Q: What does r2SCAN+rVV10 give for a surface Al atom (bonded to 3 O, and to Cl of the adsorbate; 0.5 Å above the adsorbate-free surface's top heavy atom) beside the adsorbed product of the step BCl3 → BCl2* + Cl* on clean α-Al2O3(0001) (adsorbed at a surface density of 0.73 × 10¹⁴ per cm²) (remark: the product may have lower forms)?
A: The distance from Al to its nearest bonded O neighbour is 1.75 Å, the longest Al–O bond is 1.78 Å and the d(Al–Cl_ads) is 2.15 Å.